First-principles data

Formula & Symmetry & Functional & Remark & Heat of formation [eV atom⁻¹] \\
\hline
BaHfS3 & R-3 & HSE06 & - & -1.98 \\
TiZr$_{3}$N & Pm$\bar{3}$m, cubic & MACE-MPA-0 (machine-learned potential) & - & -0.67 \\
Al$_{3}$Co$_{3}$MoW & Pmm2, orthorhombic & PBEsol & doubtful: it relaxed to a cell whose proportions differ from the given one's by over 8% & -0.10 \\
W2Ge3 & C2/m & PET-OMAD-S (machine-learned potential) & - & 0.18 \\
PbZn4S3Se2 & Imm2 & OFR2 & doubtful: it includes the strain energy of another functional's geometry & -0.70 \\
COTe & R3m, rhombohedral & r2SCAN & doubtful: it includes the strain energy of another functional's geometry & -0.15 \\
TiRhPtCu & Pmmm & PBEsol & - & -0.69 \\
BiGaTe$_{2}$ & P$\bar{1}$, triclinic & BEEF-vdW & doubtful: it includes the strain energy of another functional's geometry & -0.06 \\
SnAuScS$_{3}$ & Cmcm, orthorhombic & PET-OMat-S (machine-learned potential) & - & -0.95 \\
Ni$_{5}$Au$_{6}$ & Immm, orthorhombic & PBEsol & doubtful: it relaxed to a cell whose proportions differ from the given one's by over 8% & 0.13 \\
PtFr$_{2}$H$_{4}$ & I4/mmm, tetragonal & PBEsol & - & -0.37 \\
Y3PdIn5 & P-62m & PBEsol & - & -0.66 \\